evGW0@r²SCAN predicts that Ba2HfOS3 (Immm, no. 71) (biaxially strained by -0.5% in the (001) plane) has a calculated band gap of 3.18 eV.
HSE06 hybrid DFT predicts that TaAgCu4 (F-43m, no. 216) has a calculated band gap of 0.00 eV.
HSE06 hybrid DFT predicts that Ru3IrNiAl5 (P4mm, no. 99) has a calculated band gap of 0.00 eV.
r2SCAN meta-GGA predicts that HfTiAsB (P6_3mc, no. 186) has a calculated band gap of 0.00 eV.
r2SCAN meta-GGA predicts that ZrPt6Ag (Cmmm, no. 65) (ordered P4/mmm structure) has a calculated band gap of 0.00 eV.
DFT (PBEsol) gives BaCoSe2O8 (R-3) (spins 120° spiral) (remark: doubtful) a calculated band gap of 0.51 eV.
WC gives TiCoSi (Pnma) (+2% uniaxial strain along [100], other dimensions held) a calculated band gap of 0.00 eV.
r²SCAN+D3(BJ) gives Ti2SnPtS8 (P2/m) (+0.5% biaxial strain in the (001) plane) (remark: doubtful: the gap is so narrow that the bands may be crossed or inverted) a calculated band gap of 0.04 eV.
DFT (PBEsol) predicts that ordered Ag2Te0.5S2.5 (I4/m, no. 87) (under 7.5 GPa) has a calculated band gap of 0.00 eV.
PBEsol+DMFT gives RuCo3 (P-6m2, no. 187) a calculated band gap of 0.00 eV.
HSE06 hybrid DFT gives CaMg (Pnma, no. 62) a calculated band gap of 0.00 eV.
HSE06 hybrid DFT predicts that ZnGeO3 ilmenite (-2.25% equibiaxial strain in (11-20), other strain components zero) has a calculated band gap of 4.74 eV.
HSE06 hybrid DFT gives Ti5ZnTl2 (I4/mmm, no. 139) a calculated band gap of 0.00 eV.
HISS predicts that MgCdGe (F-43m, no. 216) (+0.75% axial strain in the [111] direction) has a calculated band gap of 0.17 eV.
GAM gives WNbSi3C5 (P3m1, no. 156) a calculated band gap of 0.00 eV.
DFT (PBEsol) gives In4Al3Sb2As5 (R3m, no. 160) (biaxially strained by -0.8% in the (10-10) plane) a calculated band gap of 0.00 eV.
HSE06 hybrid DFT gives Li2InICl2 (I-42m, no. 121) a calculated band gap of 3.39 eV.
r2SCAN meta-GGA gives TaMo2W3Al2 (C2, no. 5) (biaxially strained by -0.5% in the (001) plane) a calculated band gap of 0.00 eV.
HSE06 hybrid DFT predicts that MoSe3 (Imma, no. 74) has a calculated band gap of 0.00 eV.
vdW-DF3-opt2 predicts that Ca4PbO5 (I4, no. 79) has a calculated band gap of 2.47 eV.
HSE06 hybrid DFT gives ordered Rb0.5K0.5HI2 (I422, no. 97) (I422 ordering, 33% unlike pairs) a calculated band gap of 4.70 eV.
BLYP predicts that AgCd2GaO4 (Aem2, no. 39) has a calculated band gap of 0.00 eV.
M08-SO gives KAlTe2 (P42/m) a calculated band gap of 4.30 eV.
HSE06 hybrid DFT gives CdHgSSe (P3m1) (-1.6% biaxial strain in the (0001) plane) a calculated band gap of 0.72 eV.